Calculations on Mg2GaIn3O8 in R-3m with DFT (PBEsol) yield a formation energy of -2.02 eV/atom.

Calculations on ordered PtPdGe0.5Si1.5 in Pm (-1.5% biaxial strain in the (001) plane) with DFT (LDA) yield a volume of 14.6 Å³/atom.

Calculations on SiN2O7 in P6_3/m with MACE-MPA-0 (machine-learned potential) yield a formation energy of -0.42 eV/atom.

With GW (G0W0 from PBE), we obtain for ordered Ge0.5Si0.5O2 in Cmmm a calculated smallest direct gap of 4.938 eV.

Calculations on ScNbGe2Te2 in P4mm with DFT (r2SCAN) (remark: doubtful: it includes the strain energy of another functional's geometry) yield a formation energy of -0.62 eV/atom.

With DFT (PBE), we obtain for ordered Ba0.5Sr0.5RuO3 in Imm2 a net magnetic moment of 0.39 μB/atom.

With HSE06@PBE, we obtain for an isolated sheet of BiSbS3 (+3% biaxial strain in its plane) (remark: doubtful) an electron affinity of 5.48 eV.

With DFT (PBEsol), we obtain for BaLiAgGeSe4 in I-4 (+1% uniaxial strain along [001]) a volume of 25.5 Å³/atom.

Calculations on CoNiC4 in R-3m with DFT (PBEsol) yield a volume of 7.8 Å³/atom.

Calculations on Li2FeAs2O7 in P-1 with DFT (r2SCAN) yield a calculated gap between filled and empty bands at the mesh's k-points, which can be wider than the band gap (0 if under 0.1 eV) of 0.67 eV.

With DFT (LDA), we obtain for a sheet of InSe (+0.75% biaxial strain in its plane) a mean electron effective mass of 0.16 m_e.

With optB88-vdW, we obtain for Sr3Ir2S7 in C2/m (remark: doubtful: it includes the strain energy of another functional's geometry) a formation energy of -1.26 eV/atom.